DFT results

PBEsol predicts that orthorhombic Pb3STe2 (Cmmm) has an atomic volume of 31.1 A^3/atom.

PBE+D3 gives a free-standing 2D crystal of ZnGa2Se4 an average in-plane Young's modulus of the sheet of 85.65 N/m.

PBEsol predicts that hexagonal Ti2P4Se (P-6m2) has an a of 4.216 angstrom, a unit-cell parameter c of 10.06 angstrom, a density ρ of 3.203 g/cm3 and a mean nearest-neighbour distance of 2.352 angstrom.

PBEsol predicts that tetragonal MgScSe2I (I-4m2) (at a pressure of 1.5 GPa) has an atomic volume of 27.9 A^3/atom.